Calculated properties

Compound & Case & Theory & Remark & Hirshfeld magnetic moment of Mg [μB] & Spin moment of the whole cell (N↑ − N↓) [μB] \\
\hline
one Mg atom on free-standing monolayer 1T-PtSe2 with one Pt vacancy & at the transition state for passing through & r2SCAN+rVV10 & the spin state depends on the k-mesh & 0.07 & 0.0 \\